Simulation summary

According to rev-vdW-DF2//r2SCAN+rVV10, the etch step *Pd + *Cl → PdCl(g) (the Pd is an adatom, and takes Cl from the terrace) on Pd(111) with 1.0 Cl per nm² on its terrace (1.05 nm² cell) (remark: not checked against measurements; its electronic state is in doubt; the open-shell product is less sure; the saddle may be that of another motion) has a maximum energy climb along the path through desorption, from any state to a later one of 3.07 eV.
At the HSE06-D3(BJ)//r2SCAN+rVV10 level, the etch step (*O)3SiF + HF(g) + NH3(g) → (*O)2SiF2 + *OH + NH3(g) (HF breaking the Si-O back bond, with NH3 as the proton's relay) on α-cristobalite SiO2(101) with 4.9 NH2 per nm² (computational cell spanning 1.63 nm² in the surface plane) (remark: r2SCAN+rVV10 missed its lab check on barriers; a better way to the gas may need less; the surface is metastable, as it has a lower form) shows an overall activation barrier including desorption (largest uphill energy difference from any state to a later one) of 1.32 eV.
According to r2SCAN+rVV10 on rescaled rev-vdW-DF2 geometries, outward diffusion of C at the stepped Rh(211) surface (1.4 C atoms/nm², from its most stable site 2.15 to 4.3 Å deep to that up to 2.15 Å deep) (remark: the same calculation in rev-vdW-DF2 missed its lab check; the slab may have a lower magnetic state) has an overall energy barrier without zero-point correction of 1.62 eV.
At the r2SCAN+rVV10 on rescaled rev-vdW-DF2 geometries level, outward diffusion of B at the Si-terminated PtSi(011) surface (axes b < a < c, 1.3 B atoms/nm², from its most stable site 2.37 to 4.73 Å deep to that up to 2.37 Å deep) (remark: not checked against measurements; a host atom moved far off its site) shows an overall energy barrier without zero-point correction of 1.15 eV.
At the r2SCAN+rVV10 on rescaled rev-vdW-DF2 geometries level, F out-diffusion at the Ru/Si-terminated CsCl-type RuSi(110) surface (1.4 F atoms/nm², from the lowest-energy site at a depth of 2.15–4.3 Å to the lowest-energy site within 2.15 Å below the surface) (remark: not checked against measurements; the shallow and deep sites lie at nearly one depth) shows an overall energy barrier without zero-point correction of 0.12 eV.
At the ωB97M-V//r2SCAN+rVV10 level, the ligand transfer F* + HBr → Br* + HF, which hands Br to a top Zr atom (originally bonded to 6 F) on (100)-oriented β-ZrF4 surface (simulation cell with a 1.54 nm² cross-section parallel to the surface) (remark: r2SCAN+rVV10 missed its lab check on barriers; a barrierless path may exist; a more strongly bound state lies off this path) shows a maximum energy climb along the path through desorption, from any state to a later one of 0.85 eV.
At the rev-vdW-DF2//r2SCAN+rVV10 level, the etch step *Hf + *OH + HCl(g) → *Hf-Cl + H2O(g) (HCl turning OH into H2O) on amorphous HfO2 with 6.7 OH per nm² (1.19 nm² cell) (remark: not checked against measurements; a barrierless path may exist; a better way to the gas may need less; a higher saddle may lie on the way; a lower path may exist; one patch of a glass that a learned potential made; the saddle covers only a later part of the step) shows a maximum energy climb along the path through desorption, from any state to a later one of 1.04 eV.
According to RPBE on rescaled rev-vdW-DF2 geometries, outward O diffusion at Ti5Si3(0001) (Si/Ti termination) (O coverage 10.4 nm⁻² (5 per cell), least strongly bound atom, lowest-energy site at depth 2.15–4.3 Å → lowest-energy subsurface site at depth ≤ 2.15 Å, others stay on the surface) (remark: not checked against measurements) has an overall energy barrier without zero-point correction of 2.48 eV.
According to HSE06-D3(BJ)//r2SCAN+rVV10, the ligand transfer F* + Zn(CH3)2 → CH3* + ZnF(CH3), which hands CH3 to a top Al atom (originally bonded to 4 F and 2 O) on amorphous form of AlOF (simulation cell with a 1.39 nm² cross-section parallel to the surface) (remark: r2SCAN+rVV10 missed its lab check on barriers; a higher saddle may lie on the way; a lower path may exist; a more strongly bound state lies off this path; one site of one small amorphous model; the barrier may be largely the molecule's release from another site; the starting site has a lower form) has a maximum energy climb along the path through desorption, from any state to a later one of 1.79 eV.
According to r2SCAN+rVV10 on rescaled rev-vdW-DF2 geometries, H out-diffusion at Al-terminated Al3Ti(110) (subsurface (up to 2.15 Å deep) → surface, most stable site of each, for the weakest-bound H at 10.0 atoms/nm² (7/cell), others still adsorbed) (remark: not checked against measurements) has an overall energy barrier without zero-point correction of 0.13 eV.
According to rev-vdW-DF2//r2SCAN+rVV10, the reaction Cl* + AlMe2* → AlMe2Cl (ligand's removal by a reducing agent's fragment; following AlMe2Cl → AlMe2* + Cl*; the grafted Al is bonded to two Al of the surface) on clean Al(111) (cell cross-section 1.10 nm² parallel to the surface) (remark: not checked against measurements; no saddle was found) has an overall barrier height, largest energy difference between any state and a later, higher one, counting desorption of 0.90 eV.
According to HSE06-D3(BJ)//r2SCAN+rVV10, the ligand transfer F* + TiCl4 → Cl* + TiFCl3, which hands Cl to a top Hf atom (originally bonded to 6 F; already with 1 Cl in place of as many F) on (100)-oriented HfF4 surface (simulation cell with a 1.52 nm² cross-section parallel to the surface) (remark: r2SCAN+rVV10 missed its lab check on barriers; a lower path may exist; a more strongly bound state lies off this path; the barrier may be largely the molecule's release from another site) has a maximum energy climb along the path through desorption, from any state to a later one of 1.08 eV.
At the r2SCAN+rVV10 on rescaled rev-vdW-DF2 geometries level, inward diffusion of F at the Ti(0001) surface (1.9 F atoms/nm², from its most stable site on the surface to that up to 2.15 Å deep) (remark: not checked against measurements; magnetic, but relaxed without spin) shows an overall energy barrier without zero-point correction of 2.79 eV.
At the RPBE//r2SCAN+rVV10 level, the ligand transfer Cl* + H(Me2amd) → Me2amd* + HCl (Me2amd = N,N'-dimethylacetamidinate), which hands Me2amd to a top Co atom (originally bonded to 5 Cl) on (10-14)-oriented CoCl2 surface (simulation cell with a 1.49 nm² cross-section parallel to the surface) (remark: r2SCAN+rVV10 missed its lab check on barriers; a lower path may exist; the product has a lower form; the saddle may be that of another motion) shows a maximum energy climb along the path through desorption, from any state to a later one of 1.79 eV.
According to BEEF-vdW on rescaled rev-vdW-DF2 geometries, inward diffusion of N at the Mo/Si-terminated tetragonal MoSi2(110) surface (5 N adatoms per cell (9.3 per nm²), the least tightly bound one going from its lowest-energy absorbed state up to 2.15 Å deep to the lowest-energy one 2.15–4.3 Å deep, the rest staying on the surface) (remark: not checked against measurements; the layer reconstructs the surface, and other reconstructions may be lower; a whole plane shifted sideways, so it may depend on the slab's size) has an overall energy barrier without zero-point correction of 3.59 eV.
According to r2SCAN+rVV10, the etch step (*Si)(*SiH)2Si• + ClF3(g) → (*Si)(*SiH)2SiF + ClF2(g) (the dangling bond taking F from ClF3) on H-terminated Si(110) (one H per surface Si atom) (computational cell spanning 1.25 nm² in the surface plane) (remark: this method missed its lab check on barriers; a structure isn't fully relaxed; no saddle was found; other bonds change too; semilocal DFT tends to lower or remove radicals' barriers) has an overall activation barrier including desorption (largest uphill energy difference from any state to a later one) of 2.55 eV.
According to RPBE//r2SCAN+rVV10, the etch step *Al + *NH + HCl(g) + H2O(g) → *Al-Cl + *NH-H + H2O(g) (HCl splitting its H-Cl bond over Al and NH, with H2O as the proton's relay) on AlN(10-10), with one OH on each top Al and one H on each top N (0.93 nm² cell) (remark: not checked against measurements; a better way to the gas may need less; a higher saddle may lie on the way; a lower path may exist; the saddle covers only a later part of the step; the surface is metastable, as it has a lower form) has an overall activation barrier including desorption (largest uphill energy difference from any state to a later one) of 2.71 eV.
At the rev-vdW-DF2//r2SCAN+rVV10 level, the ligand transfer F* + SiCl4 → Cl* + SiFCl3, which hands Cl to the added Ga atom (originally bonded to 6 F) on GaF3(01-12) carrying one additional GaF3 formula unit (simulation cell with a 2.01 nm² cross-section parallel to the surface) (remark: r2SCAN+rVV10 missed its lab check on barriers; includes a rearrangement after desorption; the barrier may be largely the molecule's release from another site) shows a maximum energy climb along the path through desorption, from any state to a later one of 0.68 eV.
At the r2SCAN+rVV10 level, the etch step (*Cl)2(*O)2AlCl → the surface without it + AlCl3(g) (AlCl3 leaving; once the site has reacted with 3 HCl) on Al2O3(1-102) (α phase, clean surface) (computational cell spanning 1.22 nm² in the surface plane) (remark: not checked against measurements; a lower path may exist; other bonds change too; the products lie above the transition state; the saddle covers only part of the step) shows an overall activation barrier including desorption (largest uphill energy difference from any state to a later one) of 2.98 eV.
According to HSE06-D3(BJ)//r2SCAN+rVV10 with a ωB97M-V cluster correction, the etch step (*Ge)2(*GeH)GeH + F2(g) → (*Ge)2(*GeH)GeF + HF(g) (F2 replacing H) on (100) germanium with a 2×1 dimer reconstruction and every dimer atom singly H-terminated (computational cell spanning 1.28 nm² in the surface plane) (remark: r2SCAN+rVV10 missed its lab check on barriers; a lower path may exist; for an etchant aimed at that atom, though a free one may go elsewhere; no saddle was found; the molecule's second half may instead land elsewhere or escape) has an overall activation barrier including desorption (largest uphill energy difference from any state to a later one) of 0.17 eV.
At the BEEF-vdW on rescaled rev-vdW-DF2 geometries level, in-diffusion of O at N-terminated ε-TaN(10-11) (8 O adatoms per cell (9.5 per nm²), the least tightly bound one going from its lowest-energy absorbed state up to 2.15 Å deep to the lowest-energy one 2.15–4.3 Å deep, the rest staying on the surface) (remark: not checked against measurements; the layer reconstructs the surface, and other reconstructions may be lower; a whole plane shifted sideways, so it may depend on the slab's size; the saddle leads to a state with a displaced host atom) shows an overall energy barrier without zero-point correction of 2.23 eV.
According to rev-vdW-DF2, B out-diffusion at Si-terminated NbSi2(10-12) (1.0 B atoms/nm², from the lowest-energy site at a depth of 2.15–4.3 Å to the lowest-energy site within 2.15 Å below the surface) (remark: not checked against measurements; the saddle leads to a state with a displaced host atom) has an overall energy barrier without zero-point correction of 1.38 eV, a ZPE(TS) − ZPE(IS) of -0.05 eV and a preexponential factor A at 300 °C of 1.1e+13 s⁻¹.
According to BEEF-vdW on rescaled rev-vdW-DF2 geometries, inward migration of C at the ZrSi2(021) surface with Si termination (axes c < a < b, 1.6 C atoms/nm², from its most stable site up to 2.58 Å deep to that 2.58 to 5.16 Å deep) (remark: not checked against measurements; a host atom moved far off its site) has an overall energy barrier without zero-point correction of 2.30 eV.